PBEsol predicts that a 5-atom Ru cluster on the bare m-ZrO2(-111) surface (putative global minimum, unreacted with the surface) (remark: the same calculation in r2SCAN+rVV10 missed its lab check; rests on an intact structure that is metastable against reacting with the surface) has an Eb = [n E_adatom/slab − E_cluster/slab − (n − 1) E_slab]/n of 1.60 eV and a detachment energy of one atom to an isolated adatom of 2.83 eV. PBEsol on r²SCAN geometries gives the model's 39 N atoms bonded to six Ti in the electrode in a stack of TiN(001)/a-Al2O3/TiN(001) stack with 5.2 extra O atoms per nm² (remark: atoms' shifts narrowly missed their lab check; one small model of the interface; the stack has a lower, rebuilt form) a mean initial-state N 1s binding energy shift relative to the electrode-interior average of -0.16 eV, a minimum initial-state ΔEB(N 1s) relative to the mean EB inside the electrode of -0.40 eV and an upper end of the range of initial-state N 1s XPS shifts relative to the mean line within the electrode of 0.05 eV. ωB97M-V//r²SCAN+rVV10 gives the reaction Si* + F* + HNMe2(g) → Si(NMe2)* + HF(g) at a top Si atom (originally bonded to 3 N and 1 F) on β-Si3N4(0001) with F and NH coverages of 6.0 and 6.0 nm⁻², respectively (cell area 1.50 nm²) (remark: not checked against measurements) a reaction energy ΔE for taking up the ligand of 0.86 eV. r²SCAN-D4/SMD//B3LYP-D4 with no outer waters gives the aqueous conversion of [Ru(C10H12N2O8)(H2O)]⁻ (octahedral, doublet, ligand bound by 2 amine N and 3 carboxyl O) to [Ru(C10H12N2O8)]⁻ (octahedral, doublet, ligand bound by 2 amine N and 4 carboxyl O) (balanced by liquid water; ligand, in any protonation state: ethylenediaminetetraacetate) (remark: not checked against measurements) a ΔG° at 25 °C of -14.8 kJ mol⁻¹. r²SCAN predicts that Au_Hf in ordered Hf0.5Zr0.5O2 [#7] (polar orthorhombic phase, Hf and Zr in alternate (001) planes, charge +1, atom: O with 1 Au at 2.01 Å and 2 Zr at 2.07 to 2.23 Å, 2.0 Å from the defect) has an O Bader charge q (ground state) of -1.05 e. r²SCAN on r²SCAN+rVV10 geometries predicts that a C atom (in C3H9Si; bonded to 3 H and Si; one of 3 alike) of the adsorbed product of the step N-H* + SiMe3(NMe2) → N-SiMe3* + HNMe2 on Si(100)-(2×1) slab with one NH2 at the same end of every dimer in a row and one H at the opposite end (surface coverage 0.85 nm⁻²) (remark: the product may have lower forms) has a ground-state QTAIM charge of C of -0.76 e, a final-state Bader charge of C, including the core-hole charge of -1.40 e, a core-hole-induced increase in the adsorbate's Bader electron count (overestimates CT) of 0.09 and a spread of the C 1s initial-state shifts across like atoms (highest minus lowest) of 0.18 eV. r²SCAN-D4/SMD//B3LYP-D4 predicts that the oxidation of the Si-Si bond in the silicon cluster model Si(SiH3)2(OH)-SiH3 by H2O2 in aqueous solution (explicit solvation by 2 further H2O, 1 mol/L etchant, a pathway other than the lowest identified, oxidation proceeding in one step) (remark: this method missed its lab check) has an overall free-energy barrier ΔG‡ (25 °C, largest climb from the reactants or any earlier minimum) of 69.2 kJ mol⁻¹. PBEsol predicts that Cl at the coherent interface of Rh(111) with Ru(0001) (one solute atom per 0.75 nm², matched at 1:1 surface cells, rotated by 0°, Ru strained by -0.6% and -0.6%) (remark: the same calculation in r2SCAN missed its lab check; an idealized interface, with no sites tried inside the Ru; the conductor would break within itself first) has a Rice-Wang change in work of separation per solute atom, solute on the Rh fracture surface (negative if embrittling) of -4.78 eV. RPBE//rev-vdW-DF2 gives CCN adsorbed on Si-terminated PtSi(011) (axes b < a < c) (remark: the same calculation in rev-vdW-DF2 missed its lab check) a formation energy (gas-phase references: CH4, NH3, H2) of 5.25 eV. transition-state theory on r²SCAN+rVV10 gives Mo(CO)6 adsorbed on a full inhibitor layer of butanethiol (bound by BuSH → C4H9S* + ½ H2; 5.9 per nm²) on bare Mo(110) (1.54 nm² cell, gas at 10 Pa) (remark: not checked against measurements; with estimated vibrations) a log10 of the equilibrium fractional coverage by the intact molecule at 250 °C, ignoring reactions of -9.6. CCSD(T)//ωB97X-D3(BJ) gives dissociative ionization of gaseous PdS by electron impact to give Pd + S⁺ + 2 e⁻ (remark: not checked against measurements) a 0 K thermochemical threshold energy of 12.92 eV. r²SCAN+rVV10//rev-vdW-DF2 predicts that CH3 adsorbed on CHC-precovered Rh(111) with 4.0 CHC per nm² (A = 1.01 nm²) (remark: the same calculation in rev-vdW-DF2 missed its lab check on clean surfaces; the surface itself rearranges; the layer rearranges into a lower form than its reference; the slab's lower magnetic state isn't used) has a ΔE_ads (negative for stable adsorption) of -1.91 eV and a ΔΔE_ads vs. clean surface (positive = weaker binding) of 0.23 eV. harmonic transition-state theory on optB88-vdW//rev-vdW-DF2 predicts that SiHOC(CH3)(CHC(CH3)(O))* → SiH* + acac* on Ru(10-11) (acac: acetylacetonate) (remark: the same calculation in rev-vdW-DF2 missed its lab check on barriers) has a log10(k1/s⁻¹), forward step, T = 200 °C of 8.6, a log10(k1/s⁻¹), forward step, T = 300 °C of 9.4, a log10(k1/s⁻¹), forward step, T = 400 °C of 9.9 and a log10 of the reverse rate coefficient in s⁻¹ per surface site at 300 °C, for unit coverages of the reacting species of 2.3. LAK on r²SCAN geometries gives an O atom (neighbours Ga at 1.89 Å (which has 3 O), Ga at 1.90 Å (5 O), Ga at 2.09 Å (5 O), Zn at 2.23 Å (5 O); 3.09 Å from the defect) at an O vacancy (charge +1; the missing O was bonded to 2 Ga and 1 Zn; nearest metals Ga at 1.7 Å, Zn at 2.0 Å, Ga at 2.6 Å, Zn at 3.4 Å and Ga at 3.5 Å) in amorphous In-Ga-Zn oxide (In:Ga:Zn = 1:2:1) (remark: not checked against measurements; a learned potential made the glass; this form is never the stable one in HSE06) a Fermi contact coupling A_iso of ¹⁷O of -65.4 MHz, a principal ¹⁷O HFCC (smallest in magnitude) of -56.0 MHz, a ¹⁷O HFC tensor principal value of intermediate magnitude of -56.3 MHz and an oxygen-17 principal hyperfine parameter A of largest magnitude of -84.0 MHz. DD-PBE0 predicts that substitutional N at the O site in amorphous InGaZnO4 quenched at 270 K/ps (O site, defect-free cell: d(O–Ga) = 1.84 Å, d(O–Zn) = 1.98, 2.15 Å, d(O–In) = 2.20 Å) (remark: a learned potential made the glass; not checked against measurements, and a related check on crystals missed; one site in one model) has a (+/−) charge transition level below the CBM of 1.60 eV and a (+/−) charge transition level above the VBM of 1.91 eV. r²SCAN predicts that C on S's site next to C on S's site in 2H-MoS2 [P63/mmc] (2H polytype, at the measured lattice, charge 0) has an average net Bader charge of 3 molybdenum atoms at a distance of 1.8 Å from the defect centre of 1.39 e and an average net Bader charge of 12 sulfur atoms at a distance of 3.5 Å from the defect centre of -0.65 e.